r2SCAN+rVV10 predicts that trigonal BaF6Pb2 in P-3m1 has a volumetric mass density of 6.87 g cm⁻³, a formation energy ΔE_cp relative to the most competing phases of 14 meV atom⁻¹ and an atomisation energy per atom of 4.62 eV/atom.

r2SCAN meta-GGA predicts that trigonal B6C6Mg2Na in P-31m has a volumetric mass density of 2.20 g cm⁻³, a formation energy ΔE_cp relative to the most competing phases of 93 meV atom⁻¹, an atomisation energy per atom of 5.94 eV/atom and a DOS(E_F) of 0.20 per eV per atom.

r2SCAN meta-GGA predicts that monoclinic O3RaSi in C2/c has a volumetric mass density of 5.48 g cm⁻³, a formation energy ΔE_cp relative to the most competing phases of -11 meV atom⁻¹ and an atomisation energy per atom of 6.10 eV/atom.

r2SCAN meta-GGA predicts that Ca3NiH in Cmcm has a volumetric mass density of 2.66 g cm⁻³, an atomisation energy per atom of 2.79 eV/atom and a DOS(E_F) of 0.414 per eV per atom.

r2SCAN meta-GGA gives rhombohedral CdO2Sr in R-3m a volumetric mass density of 4.80 g cm⁻³, a formation energy ΔE_cp relative to the most competing phases of 174 meV atom⁻¹ and an atomisation energy per atom of 4.09 eV/atom.

r2SCAN meta-GGA predicts that tetragonal Os2Si2Tm in I4/mmm has a volumetric mass density of 12.28 g cm⁻³, a formation energy ΔE_cp relative to the most competing phases of -103 meV atom⁻¹ and a DOS(E_F) of 0.54 per eV per atom.

r2SCAN meta-GGA gives orthorhombic Be38HfLi4Lu2Pt9 in Imm2 a volumetric mass density of 8.14 g cm⁻³, a formation energy ΔE_cp relative to the most competing phases of 17 meV atom⁻¹ and an atomisation energy per atom of 4.50 eV/atom.

r2SCAN meta-GGA predicts that orthorhombic C3N2Si4Zn in Cmc2_1 has a volumetric mass density of 3.89 g cm⁻³, a formation energy ΔE_cp relative to the most competing phases of 65 meV atom⁻¹ and an atomisation energy per atom of 5.78 eV/atom.

GGA-PBEsol predicts that SrTl4Te in Cmcm has a volumetric mass density of 8.95 g cm⁻³, a formation energy ΔE_cp relative to the most competing phases of 104 meV atom⁻¹ and a DOS(E_F) of 0.35 per eV per atom.

r2SCAN meta-GGA gives Pd5CuHg3 in C2/m a volumetric mass density of 13.56 g cm⁻³, an atomisation energy per atom of 3.06 eV/atom and a DOS(E_F) of 0.267 per eV per atom.

r2SCAN meta-GGA predicts that hexagonal Ge3Sc5 in P6_3/mcm has a volumetric mass density of 4.57 g cm⁻³, a formation energy ΔE_cp relative to the most competing phases of -107 meV atom⁻¹, an atomisation energy per atom of 4.89 eV/atom and a DOS(E_F) of 0.55 per eV per atom.

r2SCAN+U gives rhombohedral B2MgO6Si in R-3 a volumetric mass density of 3.45 g cm⁻³.

r2SCAN meta-GGA predicts that HfP2O6 in Pa-3 has a volumetric mass density of 4.11 g cm⁻³, a formation energy ΔE_cp relative to the most competing phases of 31 meV atom⁻¹ and an atomisation energy per atom of 6.15 eV/atom.

GGA-PBEsol predicts that orthorhombic Mg5RhY in Cmcm has a volumetric mass density of 3.47 g cm⁻³, a formation energy ΔE_cp relative to the most competing phases of -3 meV atom⁻¹ and a DOS(E_F) of 0.44 per eV per atom.

r2SCAN+U gives tetragonal Mo2O7Y2 in I4_1/a a volumetric mass density of 5.86 g cm⁻³ and a formation energy ΔE_cp relative to the most competing phases of -24 meV atom⁻¹.

r2SCAN meta-GGA gives monoclinic O12PbSnTi2W2 in C2 a volumetric mass density of 7.34 g cm⁻³.

r2SCAN+rVV10 predicts that tetragonal Ni5SbTe2 in I4/mmm has a volumetric mass density of 8.24 g cm⁻³, a formation energy ΔE_cp relative to the most competing phases of -14 meV atom⁻¹, an atomisation energy per atom of 4.24 eV/atom and a DOS(E_F) of 0.63 per eV per atom.

optB86b-vdW gives rhombohedral BrCsNa8 in R3m a volumetric mass density of 1.62 g cm⁻³, a formation energy ΔE_cp relative to the most competing phases of 102 meV atom⁻¹ and a DOS(E_F) of 0.48 per eV per atom.

GGA-PBEsol gives V-phase AlSc2Si2 a volumetric mass density of 3.38 g cm⁻³, a formation energy ΔE_cp relative to the most competing phases of -26 meV atom⁻¹ and a DOS(E_F) of 0.34 per eV per atom.

r2SCAN meta-GGA gives tetragonal BaMn2Sn2 in I4/mmm a volumetric mass density of 6.04 g cm⁻³, a formation energy ΔE_cp relative to the most competing phases of -19 meV atom⁻¹, an atomisation energy per atom of 3.42 eV/atom and a DOS(E_F) of 0.14 per eV per atom.

r2SCAN meta-GGA predicts that cubic Re4Ta3Ti in Im-3m has a volumetric mass density of 17.43 g cm⁻³, a formation energy ΔE_cp relative to the most competing phases of 0 meV atom⁻¹, an atomisation energy per atom of 7.85 eV/atom and a DOS(E_F) of 0.60 per eV per atom.

r2SCAN meta-GGA predicts that rhombohedral BaEr4Li2Te6 in R3m has a volumetric mass density of 7.04 g cm⁻³, a formation energy ΔE_cp relative to the most competing phases of 48 meV atom⁻¹ and a DOS(E_F) of 0.37 per eV per atom.

r2SCAN+rVV10 gives Si3O6I in R-3m a volumetric mass density of 3.01 g cm⁻³, a formation energy ΔE_cp relative to the most competing phases of 31 meV atom⁻¹ and an atomisation energy per atom of 6.02 eV/atom.

r2SCAN meta-GGA gives trigonal O4Sm2 in P-3m1 a volumetric mass density of 6.88 g cm⁻³ and a formation energy ΔE_cp relative to the most competing phases of 125 meV atom⁻¹.

r2SCAN meta-GGA gives rhombohedral Br3NaSr in R3c a volumetric mass density of 3.44 g cm⁻³, a formation energy ΔE_cp relative to the most competing phases of 23 meV atom⁻¹ and an atomisation energy per atom of 3.52 eV/atom.

r2SCAN meta-GGA predicts that rhombohedral BeHfN2 in R-3m has a volumetric mass density of 7.27 g cm⁻³, a formation energy ΔE_cp relative to the most competing phases of 143 meV atom⁻¹ and an atomisation energy per atom of 6.41 eV/atom.

r2SCAN+D4 predicts that trigonal Sb5Te4 in P-3m1 has a volumetric mass density of 6.53 g cm⁻³, a formation energy ΔE_cp relative to the most competing phases of 60 meV atom⁻¹ and a DOS(E_F) of 0.47 per eV per atom.

r2SCAN meta-GGA predicts that orthorhombic B3BeMn4 in Imm2 has a volumetric mass density of 6.18 g cm⁻³, a formation energy ΔE_cp relative to the most competing phases of 64 meV atom⁻¹, an atomisation energy per atom of 4.74 eV/atom and a DOS(E_F) of 0.38 per eV per atom.

r2SCAN+U gives trigonal Mg2NiO3 in P-3m1 a volumetric mass density of 4.65 g cm⁻³ and a formation energy ΔE_cp relative to the most competing phases of 12 meV atom⁻¹.

rev-vdW-DF2 predicts that rhombohedral BaOSeZn in R3m has a volumetric mass density of 5.31 g cm⁻³ and a formation energy ΔE_cp relative to the most competing phases of 16 meV atom⁻¹.

optB86b-vdW gives orthorhombic C2F2O2Ru in Cmce a volumetric mass density of 2.88 g cm⁻³ and a formation energy ΔE_cp relative to the most competing phases of 259 meV atom⁻¹.

r2SCAN meta-GGA gives cubic AlLi3 in Pm-3m a volumetric mass density of 1.15 g cm⁻³, a formation energy ΔE_cp relative to the most competing phases of 101 meV atom⁻¹, an atomisation energy per atom of 2.11 eV/atom and a DOS(E_F) of 0.42 per eV per atom.